DFT results

* TaCr₅N₆ in P6̄m2: PBE formation energy from the elements -0.51 eV per atom